Calculated properties

With PBEsol, we obtain for perovskite BaTiO3 with 2 Al substituting for Ti and 1 O vacancy per 8 formula units (minimum-energy configuration among those sampled, fully optimized, P4mm symmetry, a ≤ b ≤ c in pseudocubic notation) (remark: not checked against measurements; includes local shifts around the defects) an avg. Ti polar shift ∥ a of 0.000 angstrom, a mean polar off-centring of titanium along the b axis of 0.000 angstrom and an average Ti polar off-centering along c of 0.144 angstrom.
With RPBE//r2SCAN+rVV10, we obtain for the ligand transfer F* + SiCl2(CH3)2 → Cl* + SiFCl(CH3)2, which hands Cl to a top Si atom (originally bonded to 3 O and 1 F) on F-covered amorphous SiO2 (4.1 F atoms/nm²) (1.45 nm² slab cell) (remark: not checked against measurements; one patch of a glass that a learned potential made) a binding energy of the reactant on the surface before reaction (negative if bound) of 0.44 eV, an E_rxn, isolated reactants to isolated products of 0.11 eV, a ΔE from separated reactants to adsorbed products, prior to desorption of 0.66 eV and an energy to desorb the gaseous product of -0.55 eV.
Calculations on gaseous Hf(OMe)4(OMe2) with PBE0-D3(BJ) yield a dipole moment of 1.33 D, a highest occupied molecular orbital (HOMO) energy of -7.15 eV, a calculated HOMO/LUMO gap, ΔE_H-L of 6.90 eV, a zero-point correction of 648.4 kJ/mol, an absolute entropy at 298 K (standard state) of 650 J/(mol K) and a harmonic vibrational frequency of the most intense IR band of 1199 cm⁻¹.
With LAK on r2SCAN geometries, we obtain for an O atom (neighbours Zn at 2.03 Å (which has 4 O), In at 2.12 Å (5 O), Zn at 2.15 Å (5 O), In at 2.16 Å (6 O); 4.91 Å from the defect) at an O vacancy (charge +1; the missing O was bonded to 1 Ga and 2 Zn; nearest metals Ga at 1.8 Å, Zn at 1.9 Å, Zn at 2.2 Å, Zn at 3.2 Å and Zn at 3.5 Å) in low-density amorphous InGaZnO4 (5.53 g/cm³) (remark: a learned potential made the glass; this form is never the stable one in HSE06) a spin-up minus spin-down s-electron count in the atomic PAW sphere of 0.008 electrons and a p contribution to the atom's net spin in its projector augmented-wave (PAW) sphere of 0.083 electrons.
Calculations on interstitial C in beta-Si3N4 in P63/m (net spin 1 μB at charge +3 and 0 μB at charge +2, in a metastable form at charge +2) with HSE06 yield an E(3+/2+) - E_VBM of 0.57 eV and an E_CBM - E(3+/2+) of 5.19 eV.
Calculations on gaseous SeCl4⁺ (doublet, in loosely held pieces, cation of: selenium tetrachloride) with ωB97X-D3(BJ) yield an energy of zero-point vibrations of 0.133 eV, a lowest vibrational frequency in the harmonic approximation of 48 cm⁻¹ and a maximum harmonic wavenumber ν̃_max of 472 cm⁻¹.
With PBEsol ΔSCF on r2SCAN+rVV10 geometries, we obtain for an N atom (bonded to H and 2 C) of gaseous N,N'-diisopropyl-N'',N''-dimethylguanidine (Hguan) (isolated molecular species) a binding energy E_b of the nitrogen 1s level with respect to the vacuum level on a scale anchored to one measured peak of 404.69 eV and a N 1s binding energy shift relative to N bonded to 3 H in gas-phase NH3 of -0.83 eV.
Calculations on CaAuGa in Pnma, #62 (structure optimized with r2SCAN, axes chosen so that c > a > b) with r2SCAN + Boltzmann transport with a constant mean free path (remark: this method missed its lab check; the mean Hall coefficient's sign depends on the scattering that is assumed; the bands' parts of the mean Hall coefficient nearly cancel, so unequal scattering could change even its sign) yield a low-field Hall coefficient R_0 for H ∥ a at T = 295 K of 0.400 ×10⁻¹⁰ m³/C, an initial slope dρ_H/dB of the ordinary Hall resistivity for B ∥ b at 295 K (negative if electron-like) of -3.79 ×10⁻¹⁰ m³/C, a low-field ordinary R_H (295 K, H ∥ c) of -3.81 ×10⁻¹⁰ m³/C and a directionally averaged low-field Hall coefficient R_0 at T = 295 K of -2.40 ×10⁻¹⁰ m³/C.
Calculations on CH3CHOH(ads) on Ru(0001) with an initial EtCp coverage of 1.9 per nm² (slab cell with a surface area of 1.59 nm²) with RPBE//rev-vdW-DF2 (remark: the same calculation in rev-vdW-DF2 missed its lab check on clean surfaces; the clean surface's cell may differ in width) yield a weakening of adsorption relative to the clean surface (positive if weaker) of 0.23 eV.
With HSE06 (relaxed in HSE06) + transition-state theory with r2SCAN prefactors, we obtain for V_O in a-In-Ga-O (In:Ga = 1:1) (180-atom model no. 5) (remark: a learned potential made the glass; not checked against measurements) a lg(D / cm² s⁻¹) at 100 °C for q = +2 of -14.5, a lg(D / cm² s⁻¹) at 200 °C for q = +2 of -11.9, a lg(D / cm² s⁻¹) at 300 °C for q = +2 of -10.1 and a lg(D / cm² s⁻¹) at 400 °C for q = +2 of -8.9.
With r2SCAN+rVV10, we obtain for the ligand transfer F* + SiCl2(CH3)2 → Cl* + SiFCl(CH3)2, which hands Cl to a top Sn atom (originally bonded to 6 F) on SnF4 (001) (1.65 nm² slab cell) a ΔE_ZPE for the barrier measured from the adsorbed state of -0.01 eV, a zero-point contribution to the energy of the transition state above the separated reactants of 0.04 eV, a ZPE correction to E_ads before reaction of 0.04 eV and a ZPE correction to the reaction energy (separated reactants → separated products) of 0.00 eV.
With HSE06, we obtain for Mg-site B in MgO (charge 0, spin 1/2, about C3v symmetry, nucleus: Mg with 6 O at 1.96 to 2.13 Å, 4.7 Å from the atom with the most spin, mean of 3 alike) (remark: the isotropic part lacks core polarization) a ²⁵Mg isotropic hyperfine coupling constant of -3.04 MHz and an axial component b of the ²⁵Mg hyperfine tensor (A_∥ = A_iso + 2b) of -0.17 MHz.
With LDA, we obtain for Y,Ta-codoped polar orthorhombic ZrO2 (Pca2₁) with 6.25% Y and 6.25% Ta on the cation sites ((001)-oriented film, ε = 0% (biaxial), one Zr28Y2Ta2O64 special quasirandom structure, monodomain, x1 along the long cell axis, x3 along P referenced to fluorite) (remark: not checked against measurements) an out-of-plane d33,f of a substrate-clamped film of -4.92 pm/V.
Calculations on gaseous AlH(tBu)⁻ (singlet, anion of: (tert-butyl)hydridoaluminium) with ωB97X-D3(BJ) yield an energy of zero-point vibrations of 3.392 eV.
Calculations on an O vacancy near the interface of a HfO2 and SiO2 bilayer on Si(001), HfO2 outermost (lower Si(001) face, interface 4 with a-SiO2, site 1.3 Å into the SiO2, bonded to 2 Si) with HSE06 (remark: one site in one model; shallow levels aren't counted) yield a charge state of lowest formation energy over the whole Si band gap of 0.00 e.
With LDA, we obtain for wz-ZnO:Li,In with 25% Li and 25% In as percentages of all cation sites (zero stress, one Zn24Li12In12O48 special quasirandom structure (SQS)) (remark: not checked against measurements; the gap is narrow, which makes responses unsure) a thickness-mode electromechanical coupling coefficient kt² of 19.0 %.
With HSE06, we obtain for an interstitial H atom in Si (charge 0, spin 1/2, about D3d symmetry, nucleus: Si with 4 Si at 2.36 Å, 6.68 Å from the atom with the most spin, mean of 6 alike) (remark: this charge is never the stable one; probably depends on the cell's size; rough, as it's sensitive to the k-mesh; the isotropic part lacks core polarization) a smallest-magnitude principal value of the ²⁹Si hyperfine tensor of -6.92 MHz, a ²⁹Si A-tensor principal component of second-largest magnitude of -6.93 MHz and a ²⁹Si principal hyperfine coupling constant of largest magnitude of -6.97 MHz.
Calculations on a vacancy on the Al sublattice in Al3Zr in I4/mmm, #139 (D0_23 structure) with r2SCAN + transition-state theory with r2SCAN vibrations (remark: this method missed its lab check on diffusion in compounds) yield a log10 of the defect diffusivity in the basal plane in cm²/s at 300 °C of -10.9.
Calculations on a pair of neutral Ti and Cd atoms in vacuum (ΔE = E_pair − ΣE_atom, lowest electronic state identified) with scalar-relativistic r2SCAN (remark: not checked against measurements) yield a V(r = 0.3 Å) of 7057.2 eV, a V(r = 0.35 Å) of 4747.9 eV, a V(r = 0.4 Å) of 3324.1 eV, a V(r = 0.45 Å) of 2399.5 eV, a V(r = 0.5 Å) of 1780.7 eV and a V(r = 0.6 Å) of 1012.8 eV.
With ωB97M(2)//PBE0-D3(BJ), we obtain for the gas-phase reaction SiH3(OEt) → SiH4 + MeCHO (remark: not checked against measurements) a single-step enthalpy barrier at 298 K of 296.1 kJ/mol.
With DLPNO-CCSD(T)/CBS//B3LYP-D4 plus ωB97M-V/SMD solvation, we obtain for the Si–N bond-breaking reaction between NH2O⁻ and a cluster mimicking silicon nitride (Si(OH)3-NH2) under aqueous conditions (1 M etchant, 3 more waters treated explicitly, associative channel) (remark: this method missed its lab check) a ΔG(INT3, adduct) vs. separated reactants at 25 °C of -14.9 kJ/mol, a ΔG(isolated reactants → Si–N cleavage TS4) at 25 °C of -11.6 kJ/mol and a G(product complex) − G(separated reactants) at 25 °C of -49.3 kJ/mol.
Calculations on Pt in Fm-3m (in shear on (111) along [1-10], other stresses relaxed) with RPBE (remark: so low a stress is rough, and there may be a later peak; sensitive to the electronic smearing) yield a τ_true at shear strain γ = 7% of 1.26 GPa and a τ_true at shear strain γ = 10.5% of 0.61 GPa.
Calculations on the reaction MoCp2H2 → MoH(C5H5)2* + H* (MoCp2H2 = bis(cyclopentadienyl)dihydridomolybdenum) on amorphous WO3 with 4.1 OH per nm² (a model of tungsten's native oxide) (1.46 nm² cell) with HSE06-D3(BJ)//r2SCAN+rVV10 (remark: not checked against measurements; one patch of a glass that a learned potential made) yield a reaction energy with the products still adsorbed, referenced to the separated reactants of -0.57 eV.
Calculations on the reaction MoH(Cp)* → Mo(Cp)* + H* on Mo(110) with optB88-vdW//rev-vdW-DF2 (remark: this method puts whole depositions too far uphill) yield a reaction energy E_rxn, non-interacting separate adsorbates of 0.07 eV.
Calculations on V_Ga-mediated Ge_Ga diffusion in GaAs (path: the lowest for long-range travel, charge -2) with r2SCAN (remark: this method missed its lab check) yield a migration volume (positive if pressure raises the barrier) of 1.4 Å3, a dE_m/dε for in-plane biaxial strain, (001) plane (ε > 0 in tension, min. over orientations) of -55 meV/%, a biaxial strain sensitivity of the activation energy for migration, (001) plane, tension positive, signed maximum over orientations of 89 meV/%, a minimum strain derivative of the migration barrier over orientations, uniaxial stress along [110] (tensile strain positive) of -39 meV/% and an upper limit over orientations of the slope of hopping barrier versus tensile strain, uniaxial loading along [110] of 59 meV/%.
With B3LYP-D4/C-PCM with no outer waters, we obtain for [Y(HO2)2(OH)(H2O)3] in water (distorted dodecahedral, singlet, ligand bound by 2 O and 2 OH, protonated at coordinated O ×2; ligand, in any protonation state: peroxide) a highest ν_harm of 3839 cm⁻¹.
Calculations on the gas-phase reaction AlH(CH3)2 + SiH3N(CH3)2 → AlH(N(CH3)2)(CH3) + SiH3CH3 with transition-state theory with Eckart tunneling on ωB97M-V//ωB97X-D3(BJ) (remark: not checked against measurements; overstated, as the saddle lies below the reactants) yield a log10 of the high-pressure-limit rate constant (cm³ molecule⁻¹ s⁻¹) at 100 °C of -18.3, a log10 of the high-pressure-limit rate constant (cm³ molecule⁻¹ s⁻¹) at 200 °C of -17.9, a log10 of the high-pressure-limit rate constant (cm³ molecule⁻¹ s⁻¹) at 300 °C of -17.6 and a log10 of the high-pressure-limit rate constant (cm³ molecule⁻¹ s⁻¹) at 400 °C of -17.4.
With B2GP-PLYP-D3(BJ)//ωB97X-D3(BJ), we obtain for the gas-phase dissociation Ir(acac)(CO)2 → Ir(acac)(CO) + CO (acac: acetylacetonato) (remark: not checked against measurements) a bond cleavage energy at 0 K of 3.17 eV.
With r2SCAN-D4//PBE0-D3(BJ), we obtain for the gas-phase reaction WO2Cl → WO2 + Cl a Δ_rH(298 K) of 481.7 kJ/mol.
Calculations on magnesium on the zinc site at the (10-10) inversion domain boundary (IDB*) in ZnO in P63mc, #186 (charge state 0) with r2SCAN (remark: not checked against measurements) yield a segregation energy at the site closest to the fault plane (negative = bound) of -0.005 eV and a segregation energy at the lowest-energy site near the fault (negative = bound) of -0.017 eV.
With rev-vdW-DF2//r2SCAN+rVV10, we obtain for InCl3 adsorbed on fluorinated bixbyite In2O3(111), with 10.1 F per nm² (coverage 0.56 per nm², intact) (remark: not checked against measurements; one of several forms of this termination; counts from the monomer, though the vapour can be largely dimers; a bond of the surface opens) a ΔE_ads (negative means binding) of -1.88 eV.
With r2SCAN, we obtain for manganese at the coincidence-lattice interface of copper (111) with the tantalum-terminated (0001) face of WC-type TaN (interfacial solute density of one atom per 0.66 nm², 4:3 surface cells in coincidence at 30°, TaN side strained by -0.6% and -0.6%) (remark: this method missed its lab check; an idealized interface, with no sites tried inside the TaN; the host has moments that may be an artifact; the conductor would break within itself first) an effect of solute on work of separation, per solute atom, Rice-Wang (positive = cohesion-enhancing, negative = embrittling), TaN-side fracture surface carrying the solute of -0.12 eV and a segregation-induced change in W_sep per unit area (solute staying on the TaN fracture surface) of -0.03 J m-2.